formula  space group  theory  result
Ag2CdSnSe2S2  C2  r²SCAN+rVV10  K 54.3 GPa
Nb₂Pd₂Pt  Immm, No. 71  r2SCAN meta-GGA  real relative permittivity (n² − k²) at 633 nm 0.34; ε″(633 nm) 22
Ba5IrAg2  C2/c  r2SCAN meta-GGA  mean Bader effective charge QB of Ba 0.97 e; mean Bader effective charge QB of Ir -1.92 e; mean Bader effective charge QB of Ag -1.46 e
Na₂(UO₂)₃(P₂O₇)₂  P-1, No. 2  r2SCAN meta-GGA  average Bader volume of Na 8.9 Å³; average Bader volume of U 14.9 Å³; average Bader volume of P 2.8 Å³; average Bader volume of O 16.7 Å³
CuSnOS  P4/nmm  r²SCAN+rVV10  real relative permittivity (n² − k²) at 633 nm 1.6; ε″(633 nm) 1.7
BaGeTeO6  P-6c2  r²SCAN shifted to the HSE06 gap  energy at which direct absorption first reaches 1 per micrometre 5.61 eV; calculated absorption onset relative to the band gap 0.66 eV; energy at which direct absorption first reaches 10 per micrometre 5.90 eV; 589 nm absorption coefficient due to k-conserving transitions 0.00 per μm; ideal solar conversion efficiency of a 0.5 micron thick PV cell without phonon-assisted absorption 0.0 %
BaIr₂GeB  I4mm, No. 107  r2SCAN meta-GGA  free-carrier plasma energy without interband screening 2.98 eV; lowest bare plasma energy over all polarisations 2.45 eV; first (lowest) plasmon energy 11.88 eV; solar absorptance of an opaque sample 57 %; luminous transmittance T_lum for a 10 nm thin film 37 %; spectral width of the indefinite-permittivity range 0.00 eV
Li₂SeBr₆  P-31m, No. 162  r²SCAN+rVV10  energy offset between the first and second valence bands 0.00 eV
Hf₄Rh₅Pt  C2/m, No. 12  r2SCAN meta-GGA  D(EF) 0.32 per eV per atom
C₅H₁₀BrN₃O  P-1, No. 2  r²SCAN+rVV10  bulk modulus divided by modulus of rigidity 3.56; longitudinal speed of sound 3.24 km s⁻¹; vt 1.46 km s⁻¹; vm 1.65 km s⁻¹; Debye temperature 230 K; κ_min 0.75 W/mK
Sc₂TiRh₃  P4/mmm, No. 123  r2SCAN meta-GGA  perceptual lightness L* 70; CIELAB a* 8; colour coordinate b* 0.00; CIELAB chroma C* 8
Ca₂Ir₂Si₂B  C2/m, No. 12  r2SCAN meta-GGA  interband imaginary permittivity ε″ at 0.5 eV 21; interband imaginary permittivity ε″ at 0.75 eV 23; interband imaginary permittivity ε″ at 1 eV 22; interband imaginary permittivity ε″ at 1.25 eV 16; interband imaginary permittivity ε″ at 1.5 eV 15; interband imaginary permittivity ε″ at 2 eV 11